Computed values

monoclinic HfO2, F_{O}-V_{O} associate, charge 0, spin 1/2, on the O site with 4 Hf at a mean 2.20 Å and the O site with 3 Hf at a mean 2.08 Å, about C1 symmetry, nucleus: Hf with 7 O at 2.04 to 2.27 Å, 3.57 Å from the atom with the most spin / HSE06 / atomic spin population (Voronoi partitioning): 0.007 electrons / d-orbital spin population in the atom's PAW sphere: 0.007 electrons
4H-SiC, Cl_{C}-V_{Si} associate, 4H polytype, charge +1, spin 1, on the hexagonal site of Si and the quasi-cubic site of C, about Cs symmetry, nucleus: Si with 4 C at 1.82 to 1.91 Å, 4.52 Å from the atom with the most spin / PBEsol on HSE06 geometries / atomic spin population (Voronoi partitioning): 0.019 electrons
Si-I, Zn_{Si} center, charge -1, spin 1/2, about Cs symmetry, nucleus: Si with 3 Si at 2.33 to 2.36 Å and 1 Zn at 2.36 Å, 3.87 Å from the atom with the most spin, mean of 2 alike / DD-PBE0 on HSE06 geometries / atomic spin population (Voronoi partitioning): 0.037 electrons
InGaZnO4 (P2/m, no. 10), Al_{Ga}-V_{Ga} associate, Ga and Zn ordered in rows, charge -2, spin 1/2, about Cs symmetry, nucleus: Zn with 5 O at 1.99 to 2.08 Å, 2.08 Å from the atom with the most spin, mean of 2 alike / r2SCAN on HSE06 geometries / atomic spin population (Voronoi partitioning): -0.001 electrons